Computed values

Task: estimate the ωB97M-V//ωB97X-D3(BJ) result for the reactant complex of the gas-phase abstraction Ir(Me-amd)(CO)2 + OH → Ir(CH3NC(CH2)NCH3)(CO)2 + H2O (doublet; Me-amd: N,N'-dimethylacetamidinate) (remark: not checked against measurements).
Answer: enthalpy at 298 K relative to the separated reactants -124.2 kJ/mol